Formula & Symmetry & System & Functional & Remark & Result \\
\hline
Hg₄CdSe₅ & No. 119 & - & LDA & - & E_form -0.25 eV/atom \\
ZnPo & F-43m & - & HSE06 & - & calculated smallest direct gap 0.47 eV; calculated E_gap with SO coupling 0.00 eV \\
CsMgScSe₃ & No. 63 & - & HSE06 & - & calculated bandgap 2.79 eV \\
Y₃₀Zr₆PN₃₅ & No. 8 & no spin & r2SCAN & - & E_form -1.94 eV/atom \\
Y₃CuGeSe₇ & No. 173 & - & r2SCAN & - & net magnetization 0.00 Bohr magnetons per atom \\
(100)-oriented AlVMoO₇ surface & No. 62 & - & r²SCAN+U & - & specific surface energy 0.36 J/m2 \\
Y3Ir7B2 & R-3m & - & r2SCAN & - & net magnetization 0.00 Bohr magnetons per atom \\
PrRuSnH₂ & No. 194 & neutral Pr vacancy (VPr) & r2SCAN & 4f moments left out & ΔM_tot per vacancy 0.00 Bohr magnetons \\
Sc₁₀In₃Te₃ & No. 189 & - & r²SCAN+rVV10 & - & maximum local magnetic moment 0.24 Bohr magnetons; saturation magnetic polarisation J_s 0.00 T; magnitude of the spin polarization at the Fermi level 0.00 %; energetic preference for ferromagnetism over the lowest-lying alternative ordering -5 meV per magnetic atom \\
Ti₅Mn₄Ag & No. 123 & - & r2SCAN & - & shear modulus of elasticity 44 GPa; Young's modulus E 113 GPa \\
CdMnI4 & C2/m & - & r²SCAN+U+rVV10 & - & maximum local magnetic moment 4.64 Bohr magnetons; saturation magnetic polarisation J_s 0.00 T; energetic preference for ferromagnetism over the lowest-lying alternative ordering -1 meV per magnetic atom \\
In₂Ti₂O₇ & No. 227 & - & r2SCAN & - & mass density 5.91 g/cm³; energy above the lowest-energy combination of other phases 111 meV/atom; crystal binding energy relative to isolated atoms 5.64 eV/atom \\
Mn₅PdS₈ & No. 12 & - & r2SCAN & the magnetic order is undecided & net magnetization 0.00 Bohr magnetons per atom \\
GeVO4 & I41md & (100) surface & r²SCAN+U & with the H2O split & energy of adsorption of H₂O at a metal or metalloid ion site -1.18 eV; E_ads(CO) − E_ads(H₂O) on a metal or metalloid ion 0.61 eV \\
Ba2Zr3S8 & C2/m & - & DD-r²SCANH with spin-orbit coupling & - & calculated bandgap 2.82 eV \\
Lu₇ZrW₈O₃₂ & No. 1 & - & r²SCAN+U & - & calculated bandgap 1.37 eV \\